TiTa2Al2 (space group P4/mbm)
functional: DFT-PBEsol
elastic constant C33: 233.4 GPa
elastic constant C44: 143.4 GPa
Poisson's ratio (Hill average): 0.234
longitudinal speed of sound in a polycrystal: 5.678 km/s
transverse speed of sound in a polycrystal: 3.346 km/s
elastic Debye temperature: 433.2 K

tetragonal Hf₄RuCo (space group I422)
functional: DFT-HSE06
elastic constant C33: 258.8 GPa
elastic constant C44: 35.59 GPa
Poisson's ratio (Hill average): 0.365

hexagonal NbSi₂C₃ (space group P6₃mc)
functional: DFT-PBEsol
elastic constant C33: 453.3 GPa
elastic constant C44: 43.60 GPa
Poisson's ratio (Hill average): 0.309
longitudinal speed of sound in a polycrystal: 8.610 km/s
transverse speed of sound in a polycrystal: 4.526 km/s
elastic Debye temperature: 667.1 K

trigonal Ti₂Mo₂S₅Se₃ (space group P3m1)
functional: rVV10
elastic constant C33: 52.63 GPa
elastic constant C44: 7.82 GPa
Poisson's ratio (Hill average): 0.291

rhombohedral SnGe₂C (space group R3m)
functional: DFT-PBEsol
elastic constant C33: 203.4 GPa
elastic constant C44: 47.21 GPa
Poisson's ratio (Hill average): 0.238
Vickers hardness (empirical estimate): 8.500 GPa
longitudinal speed of sound in a polycrystal: 5.245 km/s
transverse speed of sound in a polycrystal: 3.075 km/s

HfZr2B6 (space group P6/mmm)
functional: HSE12
elastic constant C33: 483.4 GPa
elastic constant C44: 284.1 GPa
Poisson's ratio (Hill average): 0.118
longitudinal speed of sound in a polycrystal: 8.845 km/s
transverse speed of sound in a polycrystal: 5.820 km/s
elastic Debye temperature: 879.6 K

Bi3SbTe4I4 (space group P3m1)
functional: DFT (LDA)
elastic constant C33: 33.20 GPa
elastic constant C44: 15.15 GPa
highest zone-centre vibration of the computed cell: 163.6 cm⁻¹
energy of mixing from BiTeI and SbTeI in the P3m1 structure: -0.061 meV/atom
Poisson's ratio (Hill average): 0.260

hexagonal VWGe (space group P6̄2m)
functional: DFT-PBEsol
elastic constant C33: 288.6 GPa
elastic constant C44: 90.96 GPa
Poisson's ratio (Hill average): 0.345
longitudinal speed of sound in a polycrystal: 5.310 km/s
transverse speed of sound in a polycrystal: 2.583 km/s
elastic Debye temperature: 354.3 K